Simulation summary

PET-OMat-S (machine-learned potential) run on tetragonal Al5CoMoTi (P4/mmm, No. 123), neutral aluminum vacancy (V_Al) (next to 8 Al and 4 Mo), 32-atom cell, from the pure elements finished: formation energy = 1.99 eV
PBE+D3(BJ) run on In2GaSe3 (P1), sheet, 1 layer finished: cleavage energy = 0.30 J/m²
revTPSS run on m-ZrO2 (010) surface, 10.5 Å film (remark: doubtful: it includes the strain energy of another functional's geometry) finished: surface energy = 2.36 J/m²; vs observed: ZrO2 (monoclinic, P21/c): mean surface energy = 1.9 J/m² (surface enthalpy, derived from calorimetric data)
LAK run on monoclinic Ti2Sc2O7 (C2/m, No. 12) (remark: doubtful: it includes the strain energy of another functional's geometry) finished: formation energy = -3.63 eV per atom
BLYP run on CsAgBr2 (P21/m), S substituting for Br (4-fold site), 1 in 16 (remark: doubtful: it includes the strain energy of another functional's geometry) finished: substitution energy = 1.67 eV
PBE run on HfSe2, free-standing 2D crystal finished: ionization energy = 5.56 eV
HSE06@PBE run on monoclinic ordered Mg0.4Cd0.2Zn0.4O (Cm, No. 8), neutral cadmium on the zinc site (Cd_Zn) (site 1 of 2), 30-atom cell finished: calculated widest gap near the Fermi level = 2.162 eV, calculated gap between filled and empty levels = 2.162 eV
PBE run on rhombohedral ordered SnS1.75Se0.25 (R3m, No. 160), neutral interstitial fluorine (F_i), 24-atom cell, from the pure elements finished: formation energy = -1.23 eV
PBEsol0 run on rhombohedral ordered Na0.5Li0.5NbO3 (R3, No. 146), nitrogen-on-oxygen substitution (N_O) (site 1 of 2), 1 in 24 finished: calculated gap between filled and empty levels = 3.062 eV, net spin moment of the cell = 1 μB, largest spin moment on one atom = 0.617 μB
PBEsol run on perovskite BaZrS3 (Pnma), (100) surface, 14.2 Å film finished: electron affinity = 4.79 eV
LDA run on tetragonal Pb3La (P4/mmm, No. 123), neutral interstitial lanthanum (La_i), under +1% of biaxial strain in the (001) plane, 32-atom cell finished: density of states within about 0.4 eV of the Fermi level = 0.585 states/eV per atom
PBEsol run on zinc-blende CdTe (110) surface (F-43m, No. 216), 4.6 Å film finished: surface energy = 0.24 J/m²
PBE run on α-FeBiO3, neutral iron on the bismuth site (Fe_Bi), 30-atom cell finished: mean outward shift of the defect site's first shell of neighbours = -0.234 Å, largest shift of a host atom = 0.430 Å
PBE run on RuNi (R-3m), Pd substituting for Ni, 1 in 16 finished: substitution energy = 0.19 eV
PBE+D3(BJ) run on trigonal VHfS4 (P-3m1, No. 164), tantalum-on-hafnium substitution (Ta_Hf), 1 in 4 finished: density of states within about 0.4 eV of the Fermi level = 0.448 states/eV per atom, spin polarisation near the Fermi level = 54.84 %, net spin moment of the cell = 4.179 μB, largest spin moment on one atom = 1.068 μB
PET-OMat-S (machine-learned potential) run on Al6Sb5As (Pm), Te substituting for Sb (site 2 of 5), 1 in 10 finished: substitution energy = -0.05 eV